Calculated properties

amorphous SiO₂ with 4.1 OH/nm², MoCl5 adsorbed on a full inhibitor layer of octylphosphonic acid (bound by OctPO3H2 + OH* → PC8H18O3* + H2O; 4.1 per nm²), 10 Pa gas pressure, 1.45 nm² cell by transition-state theory on r²SCAN+rVV10 (remark: not checked against measurements; one patch of a glass that a learned potential made; the slab has a lower form; with estimated vibrations) → log10 of the equilibrium fractional coverage of the molecular (non-dissociated) precursor state at 400 °C, ignoring its reactions -9.3
bare TiN(100), Mo(CO)6 adsorbed on a full inhibitor layer of (dimethylamino)dimethyl(octyl)silane (bound by SiMe2(nOct)(NMe2) → SiC12H28N* + ½ H2; 1.1 per nm²), 1.78 nm² cell, gas at 10 Pa by transition-state theory on optB88-vdW//r²SCAN+rVV10 (remark: not checked against measurements; with estimated vibrations) → log10 of the equilibrium fractional coverage of the molecular (non-dissociated) precursor state at 250 °C, ignoring its reactions -5.0
bare ruthenium(0001), tricarbonyl(trimethylenemethane)ruthenium adsorbed on a full inhibitor layer of diethyl disulfide (bound by Et2S2 → 2 C2H5S*; 2.5 per nm²), 10 Pa gas pressure, 1.57 nm² cell by transition-state theory on rev-vdW-DF2//r²SCAN+rVV10 (remark: not checked against measurements; with estimated vibrations) → log10 of the equilibrium fractional coverage of the molecular (non-dissociated) precursor state at 250 °C, ignoring its reactions -11.1
amorphous HfO₂ with 6.7 OH/nm², tetrakis(dimethylamido)hafnium adsorbed on a full inhibitor layer of benzoic acid (bound by PhCOOH + OH* → C7H5O2* + H2O; 5.0 per nm²), less one molecule per cell,, 10 Pa gas pressure, 1.19 nm² cell by transition-state theory on optB88-vdW//r²SCAN+rVV10 (remark: not checked against measurements; one patch of a glass that a learned potential made; with estimated vibrations) → log10 of the equilibrium fractional coverage of the molecular (non-dissociated) precursor state at 250 °C, ignoring its reactions -6.5
bare tungsten(110), MoOF4 adsorbed on a full inhibitor layer of aniline (bound by aniline → C6H6N* + ½ H2; 2.7 per nm²), 10 Pa gas pressure, 1.48 nm² cell by transition-state theory on optB88-vdW//r²SCAN+rVV10 (remark: not checked against measurements; the inhibitors move aside, over an unknown barrier; with estimated vibrations) → log10 of the equilibrium fractional coverage of the molecular (non-dissociated) precursor state at 400 °C, ignoring its reactions 0.0
bare copper(111), dimethylbis(methylcyclopentadienyl)hafnium adsorbed, 10 Pa gas pressure, 1.48 nm² cell by transition-state theory on r²SCAN+rVV10 → log10 of the equilibrium fractional coverage of the molecular (non-dissociated) precursor state at 250 °C, ignoring its reactions -2.4